{"compound": "hydrolytic cleavage of the Si-C bond in aqueous Si(OH)2F-CH3 (a cluster representing a low-k OSG dielectric)", "system": "3 further explicit waters, in pure water, direct path with no adduct", "method": "PBE0-D3(BJ)/SMD//B3LYP-D4", "remark": "this method missed its lab check", "Gibbs free energy barrier at 25 °C (largest rise from the reactants or any preceding minimum) [kJ mol⁻¹]": 178.1, "log10 of the per-bond transition state theory rate in s⁻¹ at 25 °C in pure H2O": -18.4}